{"formula": "monoclinic hafnia", "case": "Al_Hf-W_Hf pair, charge -1, spin 1, about C1 symmetry, nucleus: Al with 6 O at 1.85 to 2.12 Å, part of the defect, 3.35 Å from the atom with the most spin", "xc": "DD-PBE0 on HSE06 geometries", "remark": "the sign means little, as η is near 1", "²⁷Al CQ [MHz]": 2.52}
{"formula": "Al2O3 on In0.5Ga0.5As(001) (As-term.)", "case": "As atom (bonded to 3 As at 2.47 to 2.49 Å; 0.1 Å from the defect's centre; 8.4 Å into the In0.5Ga0.5As from the interface) at a Ga vacancy (charge +1; 8.4 Å into the In0.5Ga0.5As from the interface) in a stack", "xc": "HSE06 hybrid DFT", "remark": "one small model of the interface; the alloy is an ordered stand-in; atoms move off their sites", "ground-state As partial charge from intrinsic atomic orbitals [e]": 0.13}
{"formula": "the reaction HCOOH* → COOH* + H* on Rh(100)", "xc": "rev-vdW-DF2", "remark": "this method missed its lab check", "forward activation barrier from the adsorbed reactant [eV]": 0.22, "TS energy vs. gas-phase reactant [eV]": -0.56}
{"formula": "HfC", "sg": "Fm-3m", "case": "Sc on Hf's site, rich limits set by the pure elements or spontaneous vacancies, ignoring other compounds", "xc": "optB86b-vdW on r2SCAN geometries", "remark": "not checked against measurements", "defect formation energy of dissolved Sc, Hf-rich chemical potentials, bulk Sc reference [eV]": 0.30, "defect formation energy of dissolved Sc, C-rich chemical potentials, bulk Sc reference [eV]": -1.12}
{"formula": "hydroxylated β-Ga2O3(010) with 5.8 terminal OH nm⁻² plus 5.8 bridging OH nm⁻²", "case": "reaction O-H* + SiCl4 → O-SiCl3* + HCl (first ligand exchange), 1.37 nm² cell", "xc": "HSE06-D3(BJ)//r2SCAN+rVV10", "remark": "r2SCAN+rVV10 missed its lab check on barriers; a higher saddle may lie on the way", "ΔETS (vs. separated reactants) [eV]": -0.35, "Ea,rev from an intermediate [eV]": 1.08}
{"formula": "OH⁻/N(CH3)4⁺ attack on the Si–O bond of Si(NH2)2(OH)–OSiH3 (SiON cluster model) in water", "case": "3 further explicit waters, etchant at 1 mol/L, its parts already together, associative path", "xc": "r2SCAN-D4/SMD//B3LYP-D4", "remark": "this method missed its lab check", "ΔG‡ at 25 °C (maximum rise in G from the reactants or any prior minimum) [kJ mol⁻¹]": 50.8, "common logarithm of the transition-state theory (TST) rate per bond per second with 1 molar pre-associated etchant at 25 °C": 3.9}
{"formula": "tetragonal PTO", "sg": "#99", "case": "Ni_Ti", "xc": "HSE06 hybrid DFT", "remark": "this method missed its lab check on levels", "emission bandwidth at 300 K for electron capture by a center of charge -1 [eV]": 0.61}
{"formula": "As at the Σ3 (111)[1-10] symmetric tilt grain boundary in fcc Cu", "case": "one solute atom per 0.66 nm²", "xc": "r2SCAN meta-GGA", "remark": "not checked against measurements", "solute energy at the most stable free-surface site on either side of the fracture, relative to substitutional solution in bulk Cu (negative = segregates) [eV]": -1.33}
{"formula": "TiSi2", "sg": "Cmcm", "case": "free-standing 1.14 nm thick (110) film, 20 atomic layers, both faces Si-terminated and cut 0.40 Å above the next Si layer, 300 K, current along [1-10]", "xc": "RPBE on rescaled r2SCAN geometries", "remark": "not checked against measurements", "ballistic conductance per width G/W at -0.2 eV relative to the Fermi level [G₀/nm]": 3.22, "ballistic conductance per width G/W at -0.1 eV relative to the Fermi level [G₀/nm]": 2.80, "ballistic conductance per width G/W at +0.1 eV relative to the Fermi level [G₀/nm]": 3.87, "ballistic conductance per width G/W at +0.2 eV relative to the Fermi level [G₀/nm]": 3.25}
{"formula": "SiH3CH3 adsorbed on Si-terminated CoSi2(111) precovered with 3.4 (EtCp) per nm²", "case": "1.49 nm² cell", "xc": "RPBE//rev-vdW-DF2", "remark": "the same calculation in rev-vdW-DF2 missed its lab check on clean surfaces; the layer has a lower arrangement that the search missed", "energy of adsorption (negative = exothermic) [eV]": 0.18}
{"formula": "4H-SiC", "sg": "P63mc", "case": "Ga on Si's site next to a vacancy of Si, on the hexagonal site of Si and the quasi-cubic site of Si, net spin 3 μB at charge -2 and 2 μB at charge -3", "xc": "HISS", "remark": "the spin is unsure; the pair isn't bound at some charges; this method missed its lab check", "(3-/2-) triple acceptor level above the valence band [eV]": 3.01, "(3-/2-) triple acceptor level below the conduction band [eV]": 0.67}
{"formula": "polar orthorhombic (Pca21) HfO2 with Y on 6.25% of the cation sites and compensating vacancies on 1.56% of the O sites", "case": "(111) film at -2% biaxial strain, one quasi-random Hf30Y2O63 cell, uniform polarization reversal with oxygen crossing the cation planes, through Pbcm", "xc": "r2SCAN+rVV10", "remark": "this method missed its lab check; real films switch at far lower fields", "theoretical intrinsic coercivity from the steepest slope of the polarization-reversal path, forward [MV/cm]": 17.0, "Ec (intrinsic, max. path slope, backward) [MV/cm]": 16.2}